SiO2 (amorphous, 4.1 surface OH per nm²), N atom (in C4H12NSi; bonded to 2 C and Si; accepting an H bond from O) of the adsorbed product of the step O-H* + SiMe2(NMe2)2 → O-SiMe2(NMe2)* + HNMe2, adsorbed at an areal density of 0.69/nm² by PBEsol ΔSCF on r2SCAN+rVV10 geometries (remark: not checked against measurements; one small patch, and a learned potential made the glass; the surface is metastable, as it has a lower form; the product may have lower forms) => N 1s BE shift referenced to N attached to 2 C and one Si in BDMADMS vapor 0.94 eV
NH2/H-terminated AlN(10-10) (one NH2 on each top-layer Al, one H on each top-layer N), N atom (in H4HfN2; bonded to 2 H and Hf; accepting an H bond from N; one of 2 alike) of the adsorbed product of the step N-H* + N-Hf(NH2)3* → (N)2Hf(NH2)2* + NH3 (earlier: HfCl4 binds at N-H and loses Cl as HCl, then NH3 replaces the grafted group's Cl with NH2, releasing HCl (three times)), adsorbed at an areal density of 1.08/nm² by PBEsol ΔSCF on r2SCAN+rVV10 geometries (remark: not checked against measurements; the product may have lower forms) => N 1s binding energy shift relative to N bonded to 3 H in gas-phase NH3 -3.30 eV
(2×2)-O_hcp/Ru(0001) at θ_O = 0.25, N atom (bonded to H and 2 Si) of intact adsorbed SiMe3(NHSiMe3), adsorbed at an areal density of 0.99/nm² by PBEsol ΔSCF on r2SCAN+rVV10 geometries (remark: not checked against measurements) => core-level N 1s binding-energy shift (relative to N bonded to H and 2 Si in gaseous SiMe3(NHSiMe3), after adding the adsorbate-free surface's work function) -0.35 eV
β-Si3N4(0001) termination carrying 6.0 NH2 + 6.0 NH per nm², N atom (in C4H12NSi; bonded to 2 C and Si; accepting an H bond from N) of the adsorbed product of the step N-H* + SiMe2(NMe2)2 → N-SiMe2(NMe2)* + HNMe2, adsorbed at an areal density of 0.67/nm² by PBEsol ΔSCF on r2SCAN+rVV10 geometries (remark: not checked against measurements; the product may have lower forms) => N 1s BE shift referenced to N attached to 2 C and one Si in BDMADMS vapor -1.00 eV
hydroxylated m-HfO2(-111) with terminal and bridging OH coverages of 2.3 and 2.3 nm⁻², N atom (in C6H18HfN3; bonded to 2 C and Hf) of reacted Hf(NMe2)4 (split into C6H18HfN3 (on Hf and O) and C2H7N (with H from the slab, with no bond to the surface)), adsorbed at an areal density of 0.76/nm² by r2SCAN ΔSCF on r2SCAN+rVV10 geometries (remark: not checked against measurements; other products may be lower) => N 1s BE shift from N attached to 2 C and one Hf in TDMAHf vapor -0.36 eV, ΔBE_initial(N 1s) relative to N bound to 2 C and Hf in gas-phase TDMAHf 0.55 eV, electronic relaxation contribution to the nitrogen 1s core-electron binding energy shift relative to N bound to 2 C and Hf in gas-phase Hf[N(CH3)2]4 -0.91 eV
bare GaN(10-10), N atom (in C2H6N; bonded to 2 C, and to 2 Ga of the surface) of the adsorbed product of the step Hf(NMe2)4 → Hf(NMe2)3* + NMe2*, coverage 1.01 per nm² by HSE06 ΔSCF on r2SCAN+rVV10 geometries (remark: not checked against measurements; the product may have lower forms) => N 1s BE shift from N attached to 2 C and one Hf in TDMAHf vapor 0.33 eV
SiO2/Si3N4, N atom (bonded to 1 H at 1.01 Å and 2 Si at 1.70 to 1.74 Å; 5.1 Å from the defect's centre; 2.9 Å into the amorphous Si3N4 from the interface) at an N vacancy (charge -3; 5.8 Å into the amorphous Si3N4 from the interface) in a stack by PBEsol ΔSCF on HSE06 geometries (remark: atoms' shifts narrowly missed their lab check; one small model of the interface; atoms move off their sites) => XPS binding-energy shift of N 1s from the same atom's defect-free value -0.65 eV, N 1s ΔBE, initial-state part (with defect minus without, same atom) -0.58 eV, contribution of final-state screening to the nitrogen 1s XPS shift compared with the same atom without the defect -0.07 eV
Si(100)-(2×1) with the dangling bond of every dimer atom saturated by one H, N atom (in C6H18N3Ti; bonded to 2 C and Ti; one of 3 alike) of the adsorbed product of the step Si-H* + Ti(NMe2)4 → Si-Ti(NMe2)3* + HNMe2, adsorbed at an areal density of 0.85/nm² by r2SCAN ΔSCF on r2SCAN+rVV10 geometries (remark: not checked against measurements; the product may have lower forms) => N 1s CLS vs. N bonded to 2 C and Ti in gaseous tetrakis(dimethylamido)titanium(IV) 0.13 eV, initial-state part of the N 1s shift (relative to N bonded to 2 C and Ti in gaseous Ti(NMe2)4) 1.43 eV, final-state (screening) part of the N 1s shift (relative to N bonded to 2 C and Ti in gaseous Ti(NMe2)4) -1.30 eV